{"compound": "TiSi2(001) (Strukturbericht C54, clean surface)", "system": "surface Ti atom (bonded to H and 8 Si, and to C and Ru of the adsorbate; level with the adsorbate-free surface's top heavy atom; one of 2 alike) beside intact adsorbed RuCp2, surface coverage 0.64 nm⁻²", "method": "r2SCAN on r2SCAN+rVV10 geometries", "remark": "the thin slab distorts; the surface is metastable, as it has a lower form; partly dissociated, with a bond stretched by over 18%", "Bader atomic charge q(Ti) in the electronic ground state [e]": 1.27, "atoms-in-molecules (AIM) charge on Ti with the core vacancy present and its charge counted [e]": 0.86}
{"compound": "one Ti atom on a perfect, vacancy-free 1T-HfS2 ML sheet (freestanding)", "system": "at its final position after adsorption", "method": "r2SCAN+rVV10", "Bader charge of Ti [e]": 1.35, "m_Hirshfeld(Ti) [μ_B]": 1.40, "total magnetization [μ_B]": 2, "nearest-neighbour Ti–S distance [Å]": 2.33, "nearest-neighbour Ti–Hf distance [Å]": 3.13}
{"compound": "bare (101) surface of anatase TiO2", "system": "surface Ti atom (bonded to 5 O, and to O of the adsorbate; 0.7 Å below the adsorbate-free surface's top heavy atom; one of 2 alike) beside reacted hexafluoroacetylacetone (enol) (split into C5HF6O2 (on Ti) and H (on O)), surface coverage 0.86 nm⁻²", "method": "r2SCAN on r2SCAN+rVV10 geometries", "remark": "other products may be lower", "Bader atomic charge q(Ti) in the electronic ground state [e]": 2.32}
{"compound": "pristine TiN(100)", "system": "surface Ti atom (bonded to 5 N, and to Pt of the adsorbate; 0.2 Å above the adsorbate-free surface's top heavy atom) beside intact adsorbed Pt(MeCp)Me3, surface coverage 0.86 nm⁻²", "method": "r2SCAN on r2SCAN+rVV10 geometries", "remark": "partly dissociated, with a bond stretched by over 18%", "Bader atomic charge q(Ti) in the electronic ground state [e]": 1.89, "atoms-in-molecules (AIM) charge on Ti with the core vacancy present and its charge counted [e]": 1.52}
{"compound": "gaseous tetrakis(ethylmethylamido)titanium (Ti(NEtMe)4)", "system": "Ti atom (bonded to 4 N), single molecule in vacuum", "method": "r2SCAN on r2SCAN+rVV10 geometries", "Bader atomic charge q(Ti) in the electronic ground state [e]": 2.03, "atoms-in-molecules (AIM) charge on Ti with the core vacancy present and its charge counted [e]": 1.75}
{"compound": "one Ti atom on free-standing monolayer 1H-MoS2 with two S vacancies, one in each face and as close as they can be, at 6% biaxial tension", "system": "where it lands", "method": "r2SCAN+rVV10", "Bader charge of Ti [e]": 1.10, "m_Hirshfeld(Ti) [μ_B]": 0.82, "total magnetization [μ_B]": 0, "nearest-neighbour Ti–Mo distance [Å]": 2.56, "nearest-neighbour Ti–S distance [Å]": 2.57}
{"compound": "adsorbate-free Mo (110) facet", "system": "Ti atom (in ClTi; bonded to Cl, and to 4 Mo of the surface) of the adsorbed product of the step TiCl2* → TiCl* + Cl* (earlier: TiCl4 dissociates at its bond to Cl, then the fragment gives Cl to the face), surface coverage 0.89 nm⁻²", "method": "r2SCAN on r2SCAN+rVV10 geometries", "remark": "the product may have lower forms", "Bader atomic charge q(Ti) in the electronic ground state [e]": 1.01, "atoms-in-molecules (AIM) charge on Ti with the core vacancy present and its charge counted [e]": 0.68, "number of electrons gained by the adsorbate on core-hole formation from Bader analysis, which overestimates the charge transfer": 1.30}
{"compound": "orthorhombic Hf0.5Zr0.5O2 between TiN(111) electrodes", "system": "Ti atom (bonded to 3 N at 2.05 to 2.10 Å, 1 O at 2.31 Å and 1 Zr at 3.46 Å; in the electrode's outer plane that the polarization points towards) in a stack", "method": "DFT (r2SCAN)", "remark": "one small model of the interface; the stack's own moments are left out", "net atomic charge of Ti from Bader analysis of the ground state [e]": 1.21}
{"compound": "amorphous HfO2 between TiN(001) electrodes", "system": "Ti atom (bonded to 5 N at 2.03 to 2.12 Å; 2.2 Å from the defect's centre; 2.1 Å into the electrode from the electrode's outer plane) at an N vacancy (4.2 Å into the electrode from the electrode's outer plane) in a stack", "method": "DFT (r2SCAN)", "remark": "one small model of the interface; the stack has a lower, rebuilt form", "net atomic charge of Ti from Bader analysis of the ground state [e]": 1.56}
{"compound": "pristine NiAl(110)", "system": "Ti atom (bonded to 4 O, and to Ni of the surface) of intact adsorbed Ti(OMe)4, surface coverage 1.08 nm⁻²", "method": "r2SCAN on r2SCAN+rVV10 geometries", "Bader atomic charge q(Ti) in the electronic ground state [e]": 1.97, "atoms-in-molecules (AIM) charge on Ti with the core vacancy present and its charge counted [e]": 1.60, "number of electrons gained by the adsorbate on core-hole formation from Bader analysis, which overestimates the charge transfer": 1.20}
{"compound": "amorphous HfO2 and amorphous SiO2 between TiN(001) electrodes with 1.7 more O per nm²", "system": "Ti atom (bonded to 5 N at 1.98 to 2.12 Å; in the electrode's outer plane against the amorphous SiO2) in a stack", "method": "DFT (r2SCAN)", "remark": "one small model of the interface", "net atomic charge of Ti from Bader analysis of the ground state [e]": 1.88}
{"compound": "interstitially incorporated Ti in amorphous TiN", "system": "inserted into the largest voids, then relaxed, average over sites", "method": "DFT (r2SCAN)", "remark": "a learned potential made the glass", "Ti Bader charge in the transition state for the lowest-barrier migration hop [e]": 1.59, "Bader volume of Ti at the transition state of the easiest hop [Å^3]": 9.5, "magnetic moment of Ti at the easiest hop's saddle [μ_B]": 0.0, "minimum Ti–neighbour separation at the saddle point of the most facile hop [Å]": 1.96}
{"compound": "Re", "space_group": "P63/mmc", "system": "Ti migration by the vacancy mechanism, on Re's site, paired with a vacancy of Re", "method": "DFT (r2SCAN)", "Bader charge on Ti at the saddle point [e]": 1.35, "Ti magnetic moment at the saddle point [μ_B]": 0.0, "relaxation volume at the saddle point [Å^3]": -1.9, "nearest titanium-rhenium distance at the transition state [Å]": 2.56}
{"compound": "interstitially incorporated Ti in amorphous TaN", "system": "inserted into the largest voids, then relaxed, average over sites", "method": "DFT (r2SCAN)", "remark": "a learned potential made the glass", "Q_B(Ti), relaxed site [e]": 1.57, "volume of the Bader basin of Ti at its resting site [Å^3]": 9.5, "magnetic moment of Ti at rest (not at a saddle point) [μ_B]": 0.0, "relaxed NN distance around Ti [Å]": 2.02}
{"compound": "isolated Ti atom on defective free-standing ML 1T-ZrS2 (one V_S, upper S sublayer)", "system": "as adsorbed, incident from above", "method": "r2SCAN+rVV10", "Bader charge of Ti [e]": 0.84, "m_Hirshfeld(Ti) [μ_B]": 1.69, "total magnetization [μ_B]": 2, "nearest-neighbour Ti–S distance [Å]": 2.39, "nearest-neighbour Ti–Zr distance [Å]": 3.03}
{"compound": "hydroxylated α-Al2O3(0001) termination with 15.3 μ-OH/nm²", "system": "Ti atom (bonded to 4 Cl, and to 3 O of the surface) of intact adsorbed TiCl4, surface coverage 0.73 nm⁻²", "method": "r2SCAN on r2SCAN+rVV10 geometries", "Bader atomic charge q(Ti) in the electronic ground state [e]": 2.14}
{"compound": "TaSi2 (tantalum silicide)", "space_group": "P6_222", "system": "Ti diffusing by the vacancy mechanism, on the Ta sublattice, in a pair with one Ta vacancy", "method": "DFT (r2SCAN)", "titanium Bader net charge in the minimum-energy state [e]": 1.28, "Ti magnetic moment in the lowest-energy configuration [μ_B]": 0.0, "defect relaxation volume in the ground state [Å^3]": -5.4, "d_min(Ti-Si) in the lowest-energy configuration [Å]": 2.57, "d_min(Ti-Ta) in the lowest-energy configuration [Å]": 3.22}
{"compound": "amorphous ZrO2 between TiN(001) electrodes with 5.2 more O per nm²", "system": "Ti atom (bonded to 3 O at 1.92 to 2.08 Å and 4 N at 2.24 to 2.37 Å; bonded to the added O; 0.6 Å outside the electrode's outer plane) at interstitial O (1.7 Å into the amorphous ZrO2 from the electrode's outer plane) in a stack", "method": "DFT (r2SCAN)", "remark": "one small model of the interface; includes a wider rearrangement of the stack; atoms move off their sites", "net atomic charge of Ti from Bader analysis of the ground state [e]": 2.15}
{"compound": "single titanium atom on free-standing graphene with a divacancy whose 4 rim carbons each carry one H", "system": "at its final position after adsorption", "method": "r2SCAN+rVV10", "Bader charge of Ti [e]": 1.53, "m_Hirshfeld(Ti) [μ_B]": 0.07, "total magnetization [μ_B]": 0, "nearest-neighbour Ti–H distance [Å]": 1.99, "nearest-neighbour Ti–C distance [Å]": 2.03}
{"compound": "Cu", "space_group": "Fm-3m", "system": "Ti on Cu's site at the top of the slip by 1/6[11-2] on (111)", "method": "DFT (r2SCAN)", "Bader charge on Ti at the site closest to the fault plane [e]": 1.39, "shortest interatomic distance from Ti at the site adjacent to the fault plane (closest site) [Å]": 2.519, "Bader charge of Ti far from the fault [e]": 1.39, "nearest-neighbor distance of Ti far from the fault [Å]": 2.564, "V_rel (far from the fault) [Å^3]": 5.2}
{"compound": "Si", "space_group": "Fd-3m", "system": "substitutional Ti on the Si site at the (111) intrinsic stacking fault, net charge 0 e", "method": "r2SCAN (VASP)", "Bader charge on Ti at the site closest to the fault plane [e]": 1.2, "distance from Ti on the site closest to the fault plane to its nearest Si neighbor [Å]": 2.508, "off-center displacement of Ti at the site closest to the fault plane [Å]": 0.02, "Bader charge of Ti far from the fault [e]": 1.2, "distance from Ti to its nearest Si neighbor in the bulk-like region far from the fault [Å]": 2.502, "off-center displacement of Ti far from the fault [Å]": 0.00}
{"compound": "single Ti adatom on a free-standing h-BN monolayer containing a divacancy", "system": "at its final position after adsorption", "method": "r2SCAN+rVV10", "Bader charge of Ti [e]": 1.47, "m_Hirshfeld(Ti) [μ_B]": 1.40, "total magnetization [μ_B]": 2, "nearest-neighbour Ti–N distance [Å]": 1.93, "nearest-neighbour Ti–B distance [Å]": 2.35}
{"compound": "Ru(0001) surface with a monolayer of hydrogen adsorbed at fcc hollow sites", "system": "Ti atom (in C8H25N4Ti, which has no bond to the surface; bonded to 4 N) of reacted Ti(NMe2)4 (turned into C8H25N4Ti (with H from the slab, with no bond to the surface)), surface coverage 0.99 nm⁻²", "method": "r2SCAN on r2SCAN+rVV10 geometries", "remark": "other products may be lower", "Bader atomic charge q(Ti) in the electronic ground state [e]": 1.99}
{"compound": "Rh", "space_group": "Fm-3m", "system": "Ti replacing Rh at the coherent twin interface with (111) twin plane", "method": "DFT (r2SCAN)", "Bader charge on Ti at the site closest to the fault plane [e]": 1.54, "shortest interatomic distance from Ti at the site adjacent to the fault plane (closest site) [Å]": 2.669, "Bader charge of Ti far from the fault [e]": 1.55, "nearest-neighbor distance of Ti far from the fault [Å]": 2.669, "V_rel (far from the fault) [Å^3]": 1.0}